orthorhombic YInGa2N4 (Pmmm)
functional: DFT-PBEsol
average volume per atom: 11.8 Å3/atom

trigonal ordered Si0.5Ge0.5 (P3m1), biaxially strained by -1% in the (10-10) plane
functional: PET-MAD-S 1.6 (machine-learned potential)
average volume per atom: 21.1 Å3/atom

trigonal GaBNP (P3m1)
functional: MACE-MPA-0 (machine-learned potential)
average volume per atom: 12.2 Å3/atom

orthorhombic ordered In0.75Ga0.25Te0.75Se0.25 (Immm), ε_[100] = +1.6%, uniaxial
functional: PET-OMAD-S (machine-learned potential)
average volume per atom: 27.1 Å3/atom